compound, case, method, remark, isotropic ¹⁷O hyperfine coupling [MHz], principal ¹⁷O hyperfine value (smallest in size) [MHz], principal ¹⁷O hyperfine value (middle in size) [MHz], principal ¹⁷O hyperfine value (largest in size) [MHz]
amorphous InGaZnO4 (a-InGaZnO4), "O atom (neighbours Ga at 1.82 Å (which has 3 O), Ga at 1.85 Å (4 O), Zn at 1.97 Å (4 O); 2.85 Å from the defect) at an O vacancy (charge +1; the missing O was bonded to 1 In, 1 Ga and 1 Zn; nearest metals Ga at 1.7 Å, Zn at 2.1 Å, In at 2.4 Å, Zn at 3.0 Å and Ga at 3.5 Å)", r2SCAN meta-GGA, not checked against measurements; a learned potential made the glass; this form is never the stable one in HSE06, -39.8, -29.7, -30.0, -59.6